First-principles data

With GGA-PBEsol, we obtain for the Ti_Sb defect in CuSbF6 [Fm-3m, #225] (substituted fraction x = 1/4) a density of states within about 0.4 eV of the Fermi energy of 0.304 states/eV per atom, a degree of spin polarisation around EF of -56.71 %, a M_tot per cell of 1 Bohr magnetons and a highest spin magnetic moment among all atomic sites of 0.278 Bohr magnetons.
With r2SCAN meta-GGA, we obtain for the (101) surface of YB2C2 [I4/mcm] (12.7 Å film) a surface energy of 1.73 J m⁻².
Calculations on the V_Zr^{0} defect in ZrTa2 [Fd-3m, #227] (24-atom host supercell) with r²SCAN+SOC yield a density of states within about 0.4 eV of the Fermi energy of 1.262 states/eV per atom.
Calculations on the V_Mg^{0} defect in Mg2Sc6C [Fm-3m, #225] (36-atom supercell, referenced to the pure elements) with TM (remark: doubtful: it includes the strain energy of another functional's geometry) yield a formation energy of 2.50 eV.
Calculations on the NbCuAl (100) surface [I4mm, #107] (5.7 Å thin film) with HSE06 hybrid DFT yield a calculated band gap Eg of 0.00 eV.
With r2SCAN meta-GGA, we obtain for the D4 AgSbTe2 (110) surface (12.0 Å thin film) a surface energy of 0.26 J m⁻².
Calculations on the V_Sc^{0} defect (site 2 of 3) in Sc5ZrIn4 [P4/mmm, #123] (40-atom supercell, referenced to the pure elements) with GGA-PBEsol yield a formation energy of 1.45 eV.
With HSE12, we obtain for the CdIn4P4Se (11-20) surface [R3m, #160] (4.2 Å thin film) an electron affinity χ of 3.26 eV.
With GGA-PBEsol, we obtain for the H_i^{0} defect in Ag7Al [P-1, #2] (24-atom simulation cell, Ag-rich chemical potentials) a formation energy of 0.63 eV.
With HSE06 hybrid DFT, we obtain for the Hf2TaC2N (11-20) surface [P3m1, #156] (4.8 Å thin film) an E_vac − EF of 3.62 eV.
With GGA-PBEsol, we obtain for a sheet of VPt2SSe5 (remark: doubtful) an ionization potential (IP) of 4.94 eV.
With r2SCAN meta-GGA, we obtain for Sc4Sb3Te [Cmmm] a lattice parameter a of 8.322 Å, a lattice parameter b of 11.77 Å and a length of lattice vector c of 4.159 Å.